Calculated properties

gaseous GaBr3(py) (name: tribromo(pyridine)gallium) was studied in G0W0@ωB97X-D3(BJ)//ωB97X-D3(BJ) (remark: not checked against measurements), where its binding energy of occupied level 8 (counted from the highest, with levels of like energy grouped) equals 12.4 eV, its binding energy of occupied level 9 (counted from the highest, with levels of like energy grouped) equals 14.4 eV, its binding energy of occupied level 10 (counted from the highest, with levels of like energy grouped) equals 14.4 eV, its binding energy of occupied level 11 (counted from the highest, with levels of like energy grouped) equals 15.3 eV, its binding energy of occupied level 12 (counted from the highest, with levels of like energy grouped) equals 16.3 eV and its binding energy of occupied level 13 (counted from the highest, with levels of like energy grouped) equals 17.4 eV.
A Ga atom (with a share of the trapped electrons; neighbours O at 1.89, 1.92 and 1.94 Å; nearest metal In at 2.60 Å; 1.66 Å from the defect) at an O vacancy with one H 2.1 Å away (charge -1; as H on metal; the missing O was bonded to 3 Ga; the metals nearest to the vacant site are Ga at 1.7 Å, In at 1.7 Å, Ga at 2.7 Å, Ga at 3.3 Å and Ga at 3.4 Å) in amorphous indium-gallium oxide (1:1 In:Ga) was studied in r2SCAN ΔSCF (remark: not checked against measurements; a learned potential made the glass; metals trap two of the electrons, and in HSE06 such forms are almost never as stable as charge +1; includes a lasting rearrangement of the glass; without the cell's charged background, about 0.2 eV higher per unit of positive charge), where its core-level Ga 2p binding-energy shift (relative to its element's mean in the defect-free film) equals -0.07 eV.
Within HSE06-D3//r2SCAN+rVV10, ZrCl4 adsorbate on Si(111) with a complete Si–F termination layer (coverage 0.87 per nm², intact) (remark: not checked against measurements; an idealized termination; at best metastable, as a reacted form is lower in r2SCAN+rVV10) is found to have an adsorption energy (negative if bound) of -0.47 eV.
Within LAK on r2SCAN geometries, an O atom (bonded to 2 In and 1 Ga at 1.83 to 2.25 Å) in amorphous 3:1:1 indium-gallium-zinc oxide (defect-free, quenched sample 5) (remark: such values missed their lab check; a learned potential made the glass) is found to have a quadrupole coupling C_Q of ¹⁷O of -5.23 MHz.
Within harmonic transition-state theory on RPBE//rev-vdW-DF2, the dissociation of adsorbed RuCl4 into adsorbed RuCl3 and Cl on Zn-precovered Ru(0001) (15.7 Zn atoms per nm²) (1.02 nm² cell) (remark: may be too fast, as any rise to the separated fragments isn't counted) is found to have a log10 of the forward rate constant in s⁻¹ (200 °C) of 8.4, a log10 of the forward rate constant in s⁻¹ (300 °C) of 9.3, a log10 of the forward rate constant in s⁻¹ (400 °C) of 10.0 and a log10 of the reaction probability per collision from the gas (300 °C) of 0.0.
Within DFT-LDA, Ti-alloyed polar Pca2₁ HfO2 with Ti on 6.25% of cation sites ((001) film at 0% biaxial strain, one quasi-random Hf30Ti2O64 cell, uniform polarization reversal with the polar and spacer layers swapping roles) (remark: not checked against measurements) is found to have a switching barrier of 55.4 meV per formula unit, an energy of the reversed state relative to the start, with the dopants left in place of 0.0 meV per formula unit and a spontaneous polarization (half the charge switched along c) of 57.5 μC/cm².
Within BEEF-vdW on rev-vdW-DF2 geometries, an ordered monolayer of the carboxylic acid C5H10O2 (R-COOH → RCOO* + H*, R = butyl, H* on a surface anion) on unpassivated (110) face of rutile-structured GeO2 (remark: not checked against measurements; sensitive to the slab's thickness; a small difference, which magnifies errors) is found to have a reaction energy per added molecule (on going from 2.80 to 3.74 per nm², negative if favourable) of -1.1 eV.
Sr-doped tetragonal (P42/nmc) Hf0.25Zr0.75O2 with Sr on 3.12% of cation sites and compensating vacancies on 1.56% of O sites (stress-free, one quasi-random Zr24Hf7SrO63 cell) was studied in GGA-PBEsol (remark: the same calculation in r2SCAN+rVV10 missed its lab check), where its energy relative to the polar Pca21 phase equals 22.2 meV per formula unit.
the gas-phase ion-pair formation e⁻ + ScH(NMe2)2 → ScH(NMe2)⁻ + NMe2⁺ (rearranged) + e⁻ was studied in CCSD(T)//ωB97X-D3(BJ) (remark: not checked against measurements; spin-contaminated), where its thermochemical threshold energy at 0 K equals 9.02 eV.
Within GGA-PBEsol, the band of the Mo-F stretch of F bonded to Mo and W (one mode per cell) at the reacting site before the step WF4* → WF3* + F* (earlier: WF6 dissociates at its bond to F, then the fragment gives F to the face) on bare Mo(110) surface (1.1 nm² cell) is found to have a mean length of the stretching bonds of 2.144 Å.
Within CCSD(T)//ωB97X-D3(BJ), the gas-phase dissociation InMe(NHtBu) → In(NHtBu) + CH3 (remark: not checked against measurements) is found to have a bond dissociation energy at 0 K of 0.74 eV.
the O interstitial near the Al2O3/4H-SiC(0001) interface (5.2 Å into the amorphous Al2O3 from interface 2, the C face, (000-1), of 4H-SiC against Al2O3, bonded to 2 Al at charge 0, bonded to 3 Al at charge -2) was studied in HISS (remark: one site in one model; shallow levels aren't counted; the defect moves or rebonds away from this site; its depth differs with its charge), where its stable charge with the Fermi level at the VBM of 4H-SiC equals 0.00 e and its stable charge with the Fermi level at the CBM of 4H-SiC equals -2 e.